Relaxed structures from a DFT study of Ca on Ga's site next to F on O's site in Ga2O3 (C2/m)

They can include metastable forms and reference structures, such as a clean host or a free molecule. Learned potentials proposed many of the starting structures, and made any amorphous part.

A periodic cell (CaFGa67O101, charge +1, net moment 1 μB), relaxed in HSE06:
170
Lattice="-3.3664 -4.563 -11.2802 -1.3865 -12.168 5.6401 -10.8923 6.084 -5.6401" pbc="T T T"
Ga -13.556 1.513 -15.258
O -13.085 -4.573 -13.49
O -13.099 -1.522 -13.489
O -13.076 1.529 -13.49
Ga -10.203 -3.056 -12.933
Ga -10.198 -0.01 -12.946
O -9.208 -4.58 -12.644
O -9.218 -1.534 -12.636
Ga -13.449 -6.084 -12.33
Ga -13.431 -3.047 -12.341
Ga -13.413 0.006 -12.332
O -11.559 -3.044 -11.65
O -11.543 -6.102 -11.643
O -5.407 -4.571 -11.637
O -11.54 -0.004 -11.647
O -7.44 -6.096 -10.983
O -13.623 -7.617 -10.925
O -13.617 -4.568 -10.935
O -7.472 -3.07 -10.9
O -13.605 -1.52 -10.927
Ga -11.747 -10.675 -10.259
Ga -11.756 -4.539 -10.254
Ga -11.764 -7.604 -10.232
Ga -5.557 -6.101 -10.233
Ga -5.58 -3.061 -10.23
Ga -11.726 -1.515 -10.233
Ga -11.723 1.525 -10.227
O -9.843 -4.519 -9.952
Ga -8.887 -9.161 -9.872
O -3.659 -6.09 -9.899
Ga -8.866 -6.031 -9.871
O -9.817 -1.526 -9.895
O -9.811 1.511 -9.916
O -9.8 -7.596 -9.81
Ga -8.812 -3.029 -9.591
Ga -8.847 -0.008 -9.583
O -12.061 -12.179 -9.076
O -12.091 -9.159 -9.125
O -12.106 -6.055 -9.122
O -5.948 -4.598 -9.063
O -12.074 -3.033 -9.075
O -5.908 -1.547 -9.062
O -12.059 0.005 -9.075
O -12.032 3.055 -9.071
O -5.954 -7.601 -9.038
F -8.278 -9.347 -8.084
O -8.315 -5.776 -8.066
O -8.382 -12.193 -7.806
O -8.378 -2.981 -7.814
O -8.346 0.027 -7.83
Ga -5.465 -13.692 -7.296
Ga -5.454 -10.661 -7.308
Ga -11.697 -9.155 -7.337
Ga -5.368 -7.605 -7.275
Ga -11.709 -6.059 -7.336
Ga -5.431 -4.554 -7.298
Ga -11.595 -3.037 -7.307
Ga -5.458 -1.52 -7.288
Ga -11.601 0.005 -7.299
Ga -11.579 3.043 -7.297
O -10.824 -7.603 -7.116
O -10.597 -4.587 -7.06
O -4.467 -12.177 -7.017
O -10.599 -10.632 -7.046
O -4.438 -9.156 -7.031
O -4.424 -6.06 -7.024
O -4.456 -3.035 -7.012
O -10.615 -1.513 -7.003
O -10.604 1.52 -7.006
O -10.599 4.565 -7.01
Ga -8.695 -13.741 -6.668
Ca -8.728 -7.619 -6.734
Ga -2.552 -3.042 -6.679
Ga -8.7 -1.464 -6.666
Ga -8.69 1.542 -6.673
Ga -8.72 -4.415 -6.562
Ga -8.746 -10.806 -6.522
O -6.805 -13.704 -5.991
O -6.814 -10.666 -6.03
O -12.963 -9.15 -5.983
O -12.972 -6.052 -5.982
O -6.792 -4.54 -6.028
O -6.796 -1.509 -5.991
O -6.792 1.528 -5.997
O -6.644 -7.605 -5.936
O -2.71 -4.566 -5.283
O -2.703 -1.517 -5.283
O -8.853 0.018 -5.267
O -8.848 3.042 -5.278
O -8.864 -12.243 -5.22
O -8.837 -9.31 -5.24
O -8.832 -5.904 -5.242
O -8.861 -2.976 -5.24
Ga -6.939 -12.198 -4.562
Ga -6.933 -9.138 -4.592
Ga -13.078 -7.599 -4.595
Ga -6.94 -6.083 -4.6
Ga -6.935 -3.018 -4.587
Ga -6.955 0.012 -4.59
Ga -6.958 3.037 -4.592
O -5.057 -15.23 -4.255
O -5.035 -12.186 -4.272
O -5.029 -9.147 -4.256
O -11.136 -7.597 -4.312
O -5.035 -6.081 -4.251
O -11.2 -4.538 -4.282
O -5.031 -3.035 -4.269
O -11.201 -1.503 -4.264
O -5.044 0.003 -4.264
O -11.189 1.532 -4.261
Ga -4.062 -13.71 -3.971
Ga -4.048 -10.666 -3.973
Ga -10.197 -9.146 -3.976
Ga -4.057 -7.614 -3.992
Ga -10.193 -6.047 -3.983
Ga -4.05 -4.564 -3.997
Ga -10.225 -3.02 -3.957
Ga -4.046 -1.512 -4.002
Ga -10.202 0.009 -3.976
Ga -10.182 3.042 -3.982
O -7.255 -10.669 -3.432
O -7.325 -7.606 -3.442
O -7.256 -4.54 -3.447
O -7.288 -1.514 -3.436
O -7.292 1.52 -3.427
O -3.58 -13.692 -2.203
O -3.594 -10.658 -2.198
O -9.743 -9.123 -2.205
O -3.599 -7.615 -2.212
O -9.739 -6.069 -2.209
O -3.577 -4.567 -2.228
O -9.733 -3.04 -2.199
O -3.571 -1.524 -2.235
O -3.589 1.508 -2.208
Ga -6.832 -10.644 -1.652
Ga -6.842 -7.597 -1.669
Ga -6.841 -4.555 -1.679
Ga -6.848 -1.527 -1.672
O -5.853 -12.171 -1.362
O -5.854 -9.116 -1.369
O -5.849 -6.073 -1.365
O -11.995 -4.559 -1.37
O -5.845 -3.039 -1.321
Ga -10.075 -7.599 -1.063
Ga -3.92 -6.098 -1.083
Ga -3.899 -3.046 -1.109
Ga -3.914 -0.011 -1.08
Ga -3.951 -12.171 -1.035
Ga -3.94 -9.13 -1.047
Ga -10.082 -4.56 -1.048
O -2.046 -9.121 -0.367
O -8.191 -7.603 -0.374
O -2.053 -6.077 -0.366
O -8.17 -4.553 -0.366
O -2.035 -3.044 -0.353
O -10.252 -6.093 0.346
O -4.082 -4.553 0.312
O -4.111 -10.631 0.368
O -4.104 -7.594 0.371
Ga -2.217 -7.6 1.042
Ga -2.224 -10.637 1.054
Ga -2.201 -4.561 1.056
O -6.434 -9.122 1.385
O -6.462 -6.122 1.356
Ga -5.45 -10.643 1.657
Ga -5.431 -7.618 1.686
O -2.53 -12.17 2.208
O -2.563 -9.116 2.209
O -2.554 -6.076 2.199
Ga -2.08 -12.168 3.983

A periodic cell (CaFGa67O101), relaxed in HSE06:
170
Lattice="-3.3664 -4.563 -11.2802 -1.3865 -12.168 5.6401 -10.8923 6.084 -5.6401" pbc="T T T"
Ga -13.567 1.513 -15.26
O -13.086 -4.574 -13.493
O -13.105 -1.523 -13.489
O -13.087 1.526 -13.49
Ga -10.206 -3.054 -12.94
Ga -10.205 -0.01 -12.945
O -9.207 -4.571 -12.665
O -9.221 -1.532 -12.642
Ga -13.434 -6.091 -12.338
Ga -13.433 -3.05 -12.338
Ga -13.432 0.005 -12.332
O -11.543 -6.101 -11.652
O -11.559 -3.038 -11.656
O -5.406 -4.564 -11.649
O -11.55 -0.002 -11.65
O -13.604 -7.613 -10.931
O -7.453 -6.089 -10.942
O -13.604 -4.564 -10.936
O -7.465 -3.056 -10.907
O -13.611 -1.518 -10.926
Ga -11.751 -10.672 -10.256
Ga -11.728 -4.544 -10.253
Ga -11.733 -7.595 -10.23
Ga -5.573 -6.093 -10.22
Ga -5.555 -3.048 -10.237
Ga -11.73 -1.515 -10.236
Ga -11.73 1.524 -10.229
O -9.826 -4.527 -9.968
Ga -8.896 -9.147 -9.869
O -3.656 -6.096 -9.913
O -9.821 -1.521 -9.909
O -9.814 1.509 -9.916
O -9.791 -7.581 -9.813
Ga -8.796 -6.011 -9.656
Ga -8.819 -3.032 -9.612
Ga -8.846 -0.01 -9.583
O -12.062 -12.181 -9.076
O -12.092 -9.155 -9.124
O -12.106 -6.054 -9.12
O -5.861 -4.557 -9.092
O -12.076 -3.03 -9.081
O -5.889 -1.533 -9.068
O -12.064 0.006 -9.075
O -12.041 3.053 -9.071
O -5.921 -7.62 -9.047
F -8.276 -9.364 -8.082
O -8.223 -5.827 -7.967
O -8.387 -12.19 -7.804
O -8.364 -2.977 -7.844
O -8.353 0.017 -7.829
Ga -5.453 -13.694 -7.299
Ga -5.446 -10.664 -7.304
Ga -11.705 -9.153 -7.335
Ga -5.39 -7.605 -7.273
Ga -11.693 -6.051 -7.333
Ga -5.465 -4.56 -7.307
Ga -11.604 -3.032 -7.306
Ga -5.453 -1.522 -7.29
Ga -11.6 0.008 -7.302
Ga -11.588 3.044 -7.296
O -10.84 -7.608 -7.09
O -4.456 -12.179 -7.017
O -10.607 -10.632 -7.044
O -4.44 -9.154 -7.026
O -4.442 -6.062 -7.024
O -10.634 -4.564 -7.035
O -4.464 -3.041 -7.011
O -10.618 -1.51 -7.01
O -10.606 1.522 -7.01
O -10.601 4.563 -7.015
Ca -8.718 -7.586 -6.772
Ga -8.693 -13.741 -6.668
Ga -8.693 -4.513 -6.693
Ga -2.568 -3.046 -6.677
Ga -8.7 -1.497 -6.669
Ga -8.69 1.532 -6.675
Ga -8.749 -10.797 -6.521
O -6.794 -13.696 -5.996
O -6.808 -10.676 -6.029
O -12.976 -9.157 -5.982
O -12.975 -6.055 -5.98
O -6.773 -4.522 -5.994
O -6.792 -1.503 -5.997
O -6.791 1.527 -6.001
O -6.638 -7.63 -5.912
O -2.721 -4.57 -5.278
O -8.855 -3.003 -5.281
O -2.711 -1.519 -5.276
O -8.85 0.009 -5.271
O -8.849 3.037 -5.28
O -8.863 -12.241 -5.221
O -8.836 -9.312 -5.242
O -8.826 -5.921 -5.217
Ga -6.925 -12.189 -4.568
Ga -6.933 -9.131 -4.593
Ga -13.082 -7.6 -4.597
Ga -6.956 -6.081 -4.599
Ga -6.95 -3.038 -4.605
Ga -6.955 -0.003 -4.59
Ga -6.958 3.034 -4.596
O -5.028 -15.211 -4.276
O -5.017 -12.18 -4.271
O -11.147 -7.602 -4.296
O -11.206 -4.548 -4.263
O -5.037 -3.031 -4.259
O -11.192 -1.519 -4.268
O -5.043 0.004 -4.267
O -11.179 1.519 -4.269
O -5.023 -9.151 -4.244
O -5.043 -6.081 -4.239
Ga -4.035 -13.7 -3.973
Ga -4.028 -10.66 -3.97
Ga -10.196 -9.146 -3.982
Ga -4.063 -7.61 -3.989
Ga -10.188 -6.055 -3.983
Ga -4.063 -4.56 -3.988
Ga -10.199 -3.04 -3.989
Ga -4.05 -1.513 -3.987
Ga -10.196 -0.005 -3.98
Ga -10.187 3.038 -3.983
O -7.25 -10.666 -3.433
O -7.323 -7.612 -3.429
O -7.265 -4.544 -3.435
O -7.286 -1.525 -3.434
O -7.295 1.517 -3.435
O -3.58 -13.693 -2.197
O -3.589 -10.655 -2.191
O -9.745 -9.129 -2.207
O -3.6 -7.612 -2.207
O -9.74 -6.077 -2.203
O -3.583 -4.56 -2.218
O -9.732 -3.047 -2.215
O -3.581 -1.521 -2.217
O -3.593 1.506 -2.203
Ga -6.83 -10.646 -1.653
Ga -6.841 -7.599 -1.662
Ga -6.838 -4.558 -1.677
Ga -6.831 -1.53 -1.663
O -5.848 -12.171 -1.363
O -5.852 -9.119 -1.36
O -5.848 -6.077 -1.356
O -11.99 -4.564 -1.374
O -5.842 -3.048 -1.322
Ga -10.078 -7.604 -1.062
Ga -3.92 -6.092 -1.077
Ga -10.076 -4.56 -1.053
Ga -3.91 -3.036 -1.077
Ga -3.948 -12.171 -1.031
Ga -3.941 -9.127 -1.04
Ga -3.925 -0.013 -1.048
O -2.056 -9.111 -0.361
O -8.191 -7.609 -0.369
O -2.05 -6.078 -0.365
O -8.167 -4.558 -0.364
O -2.038 -3.046 -0.353
O -10.252 -6.097 0.349
O -4.081 -4.561 0.322
O -4.113 -10.63 0.372
O -4.106 -7.591 0.377
Ga -2.211 -7.606 1.043
Ga -2.221 -10.641 1.054
Ga -2.193 -4.564 1.057
O -6.435 -9.121 1.387
O -6.466 -6.117 1.359
Ga -5.45 -10.644 1.665
Ga -5.435 -7.612 1.688
O -2.54 -12.173 2.207
O -2.566 -9.119 2.212
O -2.539 -6.084 2.201
Ga -2.083 -12.169 3.979

A periodic cell (CaFGa67O101, charge +1, net moment 1 μB), relaxed in DD-r2SCAN (26.5% exact exchange):
170
Lattice="-3.3153 -4.5262 -11.2031 -1.3831 -12.0698 5.6015 -10.7797 6.0349 -5.6015" pbc="T T T"
Ga -13.395 1.5 -15.153
O -12.927 -4.538 -13.397
O -12.943 -1.509 -13.397
O -12.921 1.518 -13.397
Ga -10.085 -0.012 -12.859
Ga -10.088 -3.032 -12.844
O -9.097 -4.545 -12.559
O -9.106 -1.523 -12.553
Ga -13.278 -3.022 -12.256
Ga -13.297 -6.036 -12.243
Ga -13.262 0.006 -12.246
O -11.407 -6.054 -11.556
O -5.332 -4.535 -11.554
O -11.427 -3.018 -11.567
O -11.407 -0.004 -11.563
O -13.476 -7.556 -10.852
O -7.352 -6.048 -10.911
O -13.472 -4.532 -10.864
O -13.46 -1.508 -10.856
O -7.385 -3.047 -10.83
Ga -11.619 -10.591 -10.188
Ga -11.636 -7.545 -10.157
Ga -5.489 -6.051 -10.161
Ga -11.629 -4.501 -10.182
Ga -5.51 -3.038 -10.159
Ga -11.598 -1.502 -10.164
Ga -11.595 1.513 -10.155
O -9.736 -4.479 -9.882
Ga -8.783 -9.093 -9.799
Ga -8.771 -5.982 -9.816
O -3.609 -6.042 -9.827
O -9.708 -1.513 -9.825
O -9.702 1.499 -9.845
O -9.69 -7.538 -9.728
Ga -8.706 -3.004 -9.525
Ga -8.739 -0.007 -9.519
O -11.969 -9.087 -9.061
O -11.983 -6.006 -9.059
O -11.94 -12.083 -9.014
O -5.894 -7.541 -8.973
O -5.882 -4.56 -9
O -11.952 -3.008 -9.012
O -5.845 -1.535 -9
O -11.937 0.004 -9.011
O -11.912 3.03 -9.006
F -8.181 -9.297 -8.025
O -8.211 -5.724 -8.019
O -8.28 -12.099 -7.756
O -8.277 -2.957 -7.761
O -8.244 0.027 -7.778
Ga -5.391 -10.577 -7.258
Ga -11.582 -9.085 -7.286
Ga -11.593 -6.006 -7.285
Ga -11.477 -3.012 -7.256
Ga -5.405 -13.583 -7.246
Ga -5.304 -7.544 -7.226
Ga -5.369 -4.516 -7.249
Ga -5.399 -1.506 -7.239
Ga -11.483 0.005 -7.249
Ga -11.462 3.019 -7.245
O -10.718 -7.542 -7.066
O -4.408 -12.081 -6.972
O -10.485 -10.547 -7.002
O -4.379 -9.084 -6.986
O -4.367 -6.01 -6.979
O -10.482 -4.549 -7.018
O -4.399 -3.008 -6.965
O -10.499 -1.501 -6.957
O -10.489 1.507 -6.96
O -10.484 4.528 -6.964
Ca -8.63 -7.562 -6.707
Ga -8.598 -13.631 -6.622
Ga -2.515 -3.016 -6.631
Ga -8.604 -1.451 -6.62
Ga -8.594 1.53 -6.629
Ga -8.648 -10.717 -6.488
Ga -8.627 -4.377 -6.515
O -6.734 -10.583 -5.987
O -6.715 -4.502 -5.985
O -6.715 1.515 -5.953
O -6.726 -13.595 -5.946
O -12.829 -9.077 -5.935
O -6.565 -7.545 -5.894
O -12.837 -6.002 -5.934
O -6.719 -1.497 -5.947
O -8.772 -12.144 -5.191
O -8.745 -9.236 -5.211
O -8.741 -5.858 -5.215
O -2.678 -4.53 -5.249
O -8.77 -2.95 -5.206
O -2.671 -1.505 -5.249
O -8.762 0.018 -5.235
O -8.757 3.017 -5.247
Ga -6.863 -9.064 -4.562
Ga -12.948 -7.538 -4.563
Ga -6.869 -6.035 -4.571
Ga -6.863 -2.995 -4.558
Ga -6.883 0.011 -4.559
Ga -6.886 3.012 -4.562
Ga -6.867 -12.1 -4.533
O -11.028 -7.536 -4.276
O -5.002 -15.107 -4.223
O -4.981 -12.089 -4.24
O -4.976 -9.075 -4.224
O -4.983 -6.033 -4.219
O -11.087 -4.502 -4.248
O -4.978 -3.012 -4.235
O -11.088 -1.49 -4.23
O -4.991 0.002 -4.232
O -11.078 1.52 -4.227
Ga -10.088 -9.071 -3.952
Ga -4.007 -7.553 -3.965
Ga -10.084 -6 -3.957
Ga -4.001 -4.528 -3.968
Ga -3.996 -1.501 -3.973
Ga -10.073 3.018 -3.954
Ga -4.011 -13.6 -3.942
Ga -3.997 -10.58 -3.945
Ga -10.116 -2.996 -3.927
Ga -10.092 0.009 -3.947
O -7.189 -10.584 -3.409
O -7.258 -7.545 -3.419
O -7.19 -4.504 -3.424
O -7.221 -1.502 -3.413
O -7.225 1.507 -3.403
O -3.532 -13.581 -2.187
O -3.546 -10.572 -2.183
O -9.637 -9.05 -2.193
O -3.553 -7.554 -2.198
O -9.633 -6.02 -2.195
O -3.532 -4.531 -2.211
O -9.625 -3.016 -2.183
O -3.526 -1.512 -2.219
O -3.544 1.495 -2.194
Ga -6.779 -7.536 -1.659
Ga -6.779 -4.518 -1.668
Ga -6.786 -1.516 -1.662
Ga -6.77 -10.557 -1.642
O -5.793 -12.072 -1.356
O -5.793 -9.043 -1.363
O -5.789 -6.024 -1.357
O -11.875 -4.523 -1.364
O -5.786 -3.015 -1.31
Ga -9.975 -7.538 -1.057
Ga -3.88 -6.05 -1.074
Ga -3.858 -3.023 -1.099
Ga -3.872 -0.01 -1.073
Ga -3.91 -12.072 -1.026
Ga -3.898 -9.057 -1.04
Ga -9.982 -4.524 -1.04
O -2.023 -9.047 -0.361
O -8.11 -7.543 -0.368
O -2.029 -6.028 -0.359
O -8.087 -4.517 -0.357
O -2.012 -3.02 -0.345
O -10.158 -6.044 0.339
O -4.046 -4.517 0.31
O -4.076 -10.545 0.362
O -4.068 -7.533 0.364
Ga -2.205 -10.552 1.047
Ga -2.198 -7.539 1.034
Ga -2.184 -4.525 1.049
O -6.379 -9.051 1.377
O -6.406 -6.078 1.35
Ga -5.397 -10.558 1.646
Ga -5.376 -7.56 1.673
O -2.518 -12.072 2.195
O -2.549 -9.042 2.195
O -2.541 -6.028 2.186
Ga -2.07 -12.07 3.957

A periodic cell (CaFGa67O101), relaxed in DD-r2SCAN (26.5% exact exchange):
170
Lattice="-3.3153 -4.5262 -11.2031 -1.3831 -12.0698 5.6015 -10.7797 6.0349 -5.6015" pbc="T T T"
Ga -13.408 1.501 -15.154
O -12.93 -4.537 -13.399
O -12.95 -1.509 -13.396
O -12.932 1.515 -13.397
Ga -10.092 -3.029 -12.851
Ga -10.092 -0.01 -12.856
O -9.096 -4.534 -12.578
O -9.11 -1.519 -12.557
Ga -13.283 -3.024 -12.252
Ga -13.283 -6.042 -12.25
Ga -13.283 0.006 -12.245
O -11.409 -6.052 -11.564
O -5.332 -4.528 -11.565
O -11.427 -3.013 -11.571
O -11.418 -0.002 -11.565
O -13.458 -7.551 -10.858
O -7.366 -6.04 -10.869
O -13.459 -4.527 -10.864
O -13.467 -1.505 -10.854
O -7.378 -3.032 -10.835
Ga -11.624 -10.587 -10.185
Ga -11.605 -7.534 -10.156
Ga -11.601 -4.506 -10.182
Ga -5.486 -3.022 -10.167
Ga -11.602 -1.503 -10.166
Ga -11.603 1.512 -10.157
Ga -5.505 -6.043 -10.149
O -9.718 -4.489 -9.895
Ga -8.792 -9.077 -9.796
O -3.607 -6.047 -9.841
O -9.713 -1.508 -9.837
O -9.706 1.498 -9.844
O -9.68 -7.522 -9.731
Ga -8.693 -5.961 -9.59
Ga -8.713 -3.007 -9.543
Ga -8.738 -0.009 -9.519
O -11.971 -9.081 -9.06
O -11.984 -6.004 -9.055
O -11.943 -12.083 -9.013
O -5.862 -7.559 -8.983
O -5.795 -4.519 -9.03
O -11.954 -3.005 -9.017
O -5.826 -1.52 -9.006
O -11.942 0.005 -9.012
O -11.922 3.028 -9.006
F -8.179 -9.309 -8.023
O -8.117 -5.767 -7.915
O -8.286 -12.094 -7.753
O -8.262 -2.95 -7.788
O -8.251 0.018 -7.776
Ga -5.384 -10.578 -7.253
Ga -11.591 -9.083 -7.283
Ga -11.577 -5.998 -7.28
Ga -5.409 -4.523 -7.257
Ga -11.486 -3.005 -7.254
Ga -11.483 0.009 -7.251
Ga -5.393 -13.583 -7.249
Ga -5.329 -7.543 -7.224
Ga -5.396 -1.509 -7.241
Ga -11.471 3.021 -7.245
O -4.398 -12.082 -6.971
O -10.494 -10.547 -6.999
O -4.383 -9.079 -6.98
O -10.735 -7.547 -7.038
O -4.386 -6.011 -6.978
O -10.518 -4.525 -6.988
O -4.409 -3.016 -6.964
O -10.503 -1.496 -6.963
O -10.491 1.511 -6.963
O -10.487 4.526 -6.968
Ca -8.622 -7.526 -6.743
Ga -8.598 -13.628 -6.621
Ga -8.598 -4.474 -6.642
Ga -2.533 -3.021 -6.628
Ga -8.604 -1.482 -6.622
Ga -8.594 1.52 -6.63
Ga -8.652 -10.706 -6.486
O -6.717 -13.586 -5.952
O -6.73 -10.59 -5.985
O -6.716 -1.489 -5.95
O -6.715 1.515 -5.956
O -12.843 -9.084 -5.934
O -6.561 -7.568 -5.869
O -12.841 -6.004 -5.932
O -6.696 -4.483 -5.946
O -8.772 -12.14 -5.192
O -8.745 -9.235 -5.212
O -8.737 -5.873 -5.187
O -2.691 -4.534 -5.244
O -8.765 -2.977 -5.246
O -2.68 -1.506 -5.242
O -8.761 0.01 -5.237
O -8.759 3.013 -5.247
Ga -6.864 -9.056 -4.563
Ga -12.953 -7.539 -4.565
Ga -6.885 -6.032 -4.569
Ga -6.879 -3.012 -4.572
Ga -6.884 -0.002 -4.558
Ga -6.887 3.01 -4.565
Ga -6.855 -12.09 -4.538
O -11.04 -7.54 -4.259
O -4.974 -15.087 -4.244
O -4.965 -12.081 -4.239
O -4.972 -9.078 -4.211
O -4.991 -6.032 -4.205
O -11.095 -4.511 -4.229
O -4.985 -3.006 -4.223
O -11.08 -1.506 -4.234
O -4.991 0.004 -4.234
O -11.068 1.507 -4.235
Ga -10.087 -9.07 -3.957
Ga -4.015 -7.549 -3.961
Ga -10.081 -6.007 -3.955
Ga -4.014 -4.523 -3.958
Ga -10.091 -3.015 -3.958
Ga -4.001 -1.501 -3.956
Ga -10.078 3.014 -3.955
Ga -3.985 -13.589 -3.943
Ga -3.979 -10.574 -3.942
Ga -10.088 -0.004 -3.95
O -7.185 -10.58 -3.409
O -7.256 -7.549 -3.406
O -7.199 -4.507 -3.409
O -7.22 -1.511 -3.408
O -7.229 1.506 -3.41
O -3.535 -13.582 -2.18
O -3.543 -10.569 -2.175
O -9.64 -9.055 -2.193
O -3.555 -7.551 -2.193
O -9.635 -6.027 -2.188
O -3.539 -4.523 -2.2
O -9.627 -3.022 -2.197
O -3.537 -1.509 -2.199
O -3.548 1.495 -2.187
Ga -6.778 -7.538 -1.651
Ga -6.777 -4.521 -1.664
Ga -6.768 -1.517 -1.65
Ga -6.768 -10.559 -1.642
O -5.79 -12.072 -1.356
O -5.793 -9.045 -1.354
O -11.871 -4.527 -1.367
O -5.789 -6.028 -1.347
O -5.784 -3.023 -1.31
Ga -9.979 -7.543 -1.055
Ga -3.88 -6.044 -1.068
Ga -3.87 -3.012 -1.066
Ga -3.908 -12.072 -1.021
Ga -3.901 -9.053 -1.033
Ga -9.977 -4.523 -1.042
Ga -3.884 -0.012 -1.039
O -2.033 -9.037 -0.354
O -8.111 -7.547 -0.363
O -2.027 -6.029 -0.358
O -8.085 -4.521 -0.354
O -2.016 -3.021 -0.345
O -10.159 -6.048 0.343
O -4.045 -4.525 0.321
O -4.078 -10.544 0.367
O -4.071 -7.529 0.37
Ga -2.204 -10.555 1.048
Ga -2.193 -7.544 1.036
Ga -2.177 -4.528 1.05
O -6.38 -9.049 1.38
O -6.41 -6.071 1.354
Ga -5.398 -10.558 1.656
Ga -5.381 -7.553 1.676
O -2.53 -12.074 2.194
O -2.554 -9.044 2.198
O -2.527 -6.036 2.189
Ga -2.075 -12.071 3.953

A periodic cell (CaFGa67O101), relaxed in r2SCAN:
170
Lattice="-3.3555 -4.5596 -11.2827 -1.3864 -12.1589 5.6413 -10.8701 6.0794 -5.6413" pbc="T T T"
Ga -13.531 1.512 -15.259
O -13.038 -4.57 -13.494
O -13.059 -1.521 -13.491
O -13.041 1.526 -13.491
Ga -10.186 -3.051 -12.944
Ga -10.187 -0.009 -12.95
O -9.183 -4.567 -12.67
O -9.197 -1.529 -12.649
Ga -13.402 -6.086 -12.338
Ga -13.402 -3.047 -12.34
Ga -13.401 0.006 -12.334
O -11.53 -3.035 -11.651
O -11.512 -6.096 -11.644
O -5.387 -4.561 -11.645
O -11.521 -0.002 -11.645
O -13.577 -7.606 -10.938
O -7.437 -6.085 -10.948
O -13.578 -4.56 -10.943
O -7.449 -3.054 -10.914
O -13.586 -1.516 -10.933
Ga -11.727 -10.664 -10.256
Ga -11.703 -4.54 -10.253
Ga -11.707 -7.59 -10.228
Ga -5.56 -6.088 -10.22
Ga -5.541 -3.044 -10.238
Ga -11.705 -1.514 -10.237
Ga -11.706 1.523 -10.227
O -9.806 -4.522 -9.963
Ga -8.874 -9.143 -9.868
O -3.647 -6.091 -9.91
O -9.801 -1.519 -9.905
O -9.794 1.51 -9.913
O -9.769 -7.576 -9.792
Ga -8.77 -6.004 -9.654
Ga -8.793 -3.028 -9.609
Ga -8.82 -0.008 -9.584
O -12.055 -12.172 -9.077
O -12.083 -9.147 -9.123
O -12.096 -6.05 -9.119
O -5.859 -4.552 -9.094
O -12.067 -3.028 -9.081
O -5.891 -1.531 -9.07
O -12.055 0.005 -9.076
O -12.035 3.05 -9.07
O -5.926 -7.615 -9.047
F -8.242 -9.373 -8.081
O -8.18 -5.814 -7.969
O -8.351 -12.182 -7.807
O -8.326 -2.973 -7.843
O -8.315 0.018 -7.831
Ga -5.444 -13.684 -7.302
Ga -5.436 -10.656 -7.307
Ga -11.688 -9.147 -7.336
Ga -5.381 -7.599 -7.277
Ga -11.675 -6.045 -7.333
Ga -5.46 -4.557 -7.31
Ga -11.584 -3.029 -7.309
Ga -5.446 -1.52 -7.294
Ga -11.58 0.008 -7.305
Ga -11.569 3.042 -7.299
O -10.584 -10.623 -7.051
O -10.821 -7.602 -7.084
O -4.442 -12.171 -7.022
O -4.427 -9.147 -7.032
O -4.429 -6.056 -7.03
O -10.608 -4.56 -7.04
O -4.453 -3.039 -7.015
O -10.593 -1.509 -7.015
O -10.581 1.521 -7.016
O -10.577 4.559 -7.021
Ca -8.696 -7.583 -6.797
Ga -8.673 -13.728 -6.669
Ga -8.674 -4.509 -6.692
Ga -2.561 -3.043 -6.676
Ga -8.68 -1.494 -6.67
Ga -8.669 1.531 -6.678
Ga -8.729 -10.784 -6.532
O -6.776 -13.686 -5.991
O -6.79 -10.666 -6.025
O -12.949 -9.15 -5.973
O -12.947 -6.049 -5.972
O -6.756 -4.519 -5.987
O -6.775 -1.502 -5.99
O -6.774 1.526 -5.996
O -6.622 -7.624 -5.911
O -8.821 -9.298 -5.252
O -2.719 -4.567 -5.283
O -8.84 -3.001 -5.285
O -2.708 -1.518 -5.281
O -8.835 0.01 -5.277
O -8.833 3.036 -5.287
O -8.847 -12.231 -5.229
O -8.813 -5.923 -5.229
Ga -6.914 -12.179 -4.569
Ga -6.924 -9.123 -4.596
Ga -13.059 -7.595 -4.595
Ga -6.946 -6.078 -4.602
Ga -6.938 -3.035 -4.603
Ga -6.943 -0.001 -4.59
Ga -6.945 3.033 -4.596
O -5.017 -15.198 -4.272
O -5.009 -12.17 -4.267
O -11.132 -7.596 -4.286
O -11.186 -4.546 -4.258
O -11.17 -1.518 -4.263
O -5.035 0.004 -4.262
O -11.158 1.518 -4.264
O -5.016 -9.144 -4.24
O -5.037 -6.076 -4.232
O -5.03 -3.028 -4.25
Ga -4.021 -13.689 -3.969
Ga -4.015 -10.652 -3.967
Ga -10.17 -9.137 -3.983
Ga -4.051 -7.605 -3.987
Ga -10.162 -6.052 -3.983
Ga -4.051 -4.557 -3.984
Ga -10.174 -3.038 -3.984
Ga -4.037 -1.512 -3.982
Ga -10.171 -0.005 -3.976
Ga -10.161 3.036 -3.981
O -7.254 -10.657 -3.434
O -7.326 -7.606 -3.431
O -7.269 -4.541 -3.434
O -7.289 -1.523 -3.433
O -7.298 1.517 -3.435
O -3.557 -13.682 -2.194
O -3.565 -10.647 -2.19
O -9.708 -9.122 -2.209
O -3.576 -7.607 -2.208
O -9.703 -6.072 -2.204
O -3.56 -4.556 -2.216
O -9.695 -3.045 -2.213
O -3.558 -1.52 -2.215
O -3.568 1.506 -2.202
Ga -6.822 -10.637 -1.656
Ga -6.833 -7.593 -1.667
Ga -6.831 -4.555 -1.678
Ga -6.822 -1.528 -1.664
O -5.836 -12.161 -1.367
O -5.84 -9.111 -1.365
O -5.836 -6.073 -1.358
O -11.965 -4.56 -1.379
O -5.831 -3.045 -1.319
Ga -10.057 -7.599 -1.064
Ga -3.911 -6.088 -1.077
Ga -10.055 -4.557 -1.052
Ga -3.901 -3.034 -1.075
Ga -3.94 -12.161 -1.029
Ga -3.933 -9.12 -1.041
Ga -3.916 -0.012 -1.048
O -2.048 -9.105 -0.354
O -8.173 -7.603 -0.364
O -2.042 -6.073 -0.358
O -8.147 -4.554 -0.354
O -2.031 -3.044 -0.345
O -10.237 -6.092 0.343
O -4.076 -4.559 0.32
O -4.11 -10.622 0.367
O -4.102 -7.585 0.371
Ga -2.208 -7.6 1.044
Ga -2.22 -10.633 1.057
Ga -2.191 -4.561 1.059
O -6.426 -9.114 1.393
O -6.458 -6.115 1.368
Ga -5.437 -10.635 1.67
Ga -5.419 -7.608 1.691
O -2.556 -12.163 2.21
O -2.579 -9.111 2.213
O -2.551 -6.081 2.203
Ga -2.085 -12.16 3.978
